Computed values

With r2SCAN, we obtain for trigonal Ca2YAu2O4Cl (P-3m1) (remark: with spin-orbit coupling) a decomposition energy (negative if stable) of 51 meV atom⁻¹.
Calculations on triclinic TlLa15AcIr15O48 (P1) with r²SCANh (remark: with spin-orbit coupling) yield a decomposition energy (negative if stable) of 55 meV atom⁻¹.
With r²SCAN+rVV10, we obtain for tetragonal Ba4Nd4Cd4HF (I-4) a decomposition energy (negative if stable) of 49 meV atom⁻¹ and a density of states at the Fermi energy of 0.71 per eV per atom.
Calculations on monoclinic Cs3Sc7Zr3S15 (Cm) with r2SCAN yield a decomposition energy (negative if stable) of 48 meV atom⁻¹ and a density of states at the Fermi energy of 0.25 per eV per atom.
With r2SCAN, we obtain for Bi3Mo4O16 (Cc) a decomposition energy (negative if stable) of 41 meV atom⁻¹ and a density of states at the Fermi energy of 0.13 per eV per atom.
Calculations on tetragonal NaBa2Sr2SiS4 (I-4) with r2SCAN yield a decomposition energy (negative if stable) of 53 meV atom⁻¹ and an E_coh of 4.44 eV per atom.
With r2SCAN, we obtain for orthorhombic MgZnAl4As4Te2 (Pmc21) a decomposition energy (negative if stable) of 61 meV atom⁻¹.
With r2SCAN, we obtain for monoclinic Mg2Au3TaO6 (C2/m) (remark: with spin-orbit coupling) a decomposition energy (negative if stable) of 48 meV atom⁻¹.
With r²SCAN+rVV10, we obtain for hexagonal ScInSe2 (P63/mmc) a decomposition energy (negative if stable) of 32 meV atom⁻¹.
With r2SCAN, we obtain for Hf2Bi2N (P-3m1) (remark: with spin-orbit coupling) a decomposition energy (negative if stable) of 58 meV atom⁻¹.
Calculations on trigonal Sc12Hf11WN24 (P-3m1) with r2SCAN yield a decomposition energy (negative if stable) of 28 meV atom⁻¹ and a density of states at the Fermi energy of 0.19 per eV per atom.
With r2SCAN, we obtain for Zr8B5AsN4 (P63/mmc) a decomposition energy (negative if stable) of 135 meV atom⁻¹, an E_coh of 6.82 eV per atom and a density of states at the Fermi energy of 0.18 per eV per atom.
Calculations on Co2IrPd7 (P4/mmm) with r2SCAN yield a decomposition energy (negative if stable) of 32 meV atom⁻¹ and a density of states at the Fermi energy of 1.09 per eV per atom.
Calculations on orthorhombic La3GaC (Pnma) with r2SCAN yield a decomposition energy (negative if stable) of 13 meV atom⁻¹ and a density of states at the Fermi energy of 0.17 per eV per atom.
With r2SCAN, we obtain for trigonal GeW2TeSe4 (P3) (remark: with spin-orbit coupling) a decomposition energy (negative if stable) of 31 meV atom⁻¹.
With r2SCAN, we obtain for Be2SnSiAs4 (Pc) a decomposition energy (negative if stable) of 31 meV atom⁻¹.